Computed values

1. (001)Si/SiO2 structure (model no. 3), interstitial H (charge +1; 8.3 Å into the Si from the interface; nearest its centre are H at 0.0 Å, Si at 1.6 Å and Si at 1.6 Å) in a stack: PBEsol on HSE06 geometries (remark: atoms' shifts narrowly missed their lab check; one small model of the interface) initial-state Si 2p binding-energy shift caused by the defect (mean over 2 atoms 1.6 Å from the defect's centre) 0.94 eV, initial-state Si 2p binding-energy shift caused by the defect (one atom 2.9 Å from the defect's centre) 0.36 eV, initial-state Si 2p binding-energy shift caused by the defect (one atom 3.0 Å from the defect's centre) 0.36 eV, initial-state Si 2p binding-energy shift caused by the defect (mean over 2 atoms 3.1 Å from the defect's centre) 0.34 eV, initial-state Si 2p binding-energy shift caused by the defect (mean over 2 atoms 3.2 Å from the defect's centre) 0.39 eV, initial-state Si 2p binding-energy shift caused by the defect (mean over 3 atoms 3.8 Å from the defect's centre) 0.31 eV